Task: estimate the rev-vdW-DF2 result for Ga3B3N5P [P-6m2].
Answer: V/N 13.7 Å3/atom

Q: What does PET-OMat-S (machine-learned potential) give for Al<sub>4</sub>AsSb<sub>3</sub> [No. 65]?
A: The V/N is 21.4 Å3/atom.